Computed values

crystal	case	functional	remark	log10 of the probability of reaction per impinging gas molecule at 300 °C, provided the layer does not block it
SiH(CH$_{3}$)$_{3}$(ads) → Si(CH$_{3}$)$_{3}$(ads) + H(ads) on Mo(110) at a Br precoverage of 5.3 nm⁻²	supercell area of 1.12 nm²	harmonic transition-state theory on optB88-vdW//rev-vdW-DF2	the same calculation in rev-vdW-DF2 missed its lab check on clean surfaces' barriers; the layer rearranges into a higher form than its reference, and a lower one may exist; any barrier to entering the layer is left out; may be too fast, as any rise to the separated fragments isn't counted	-2.3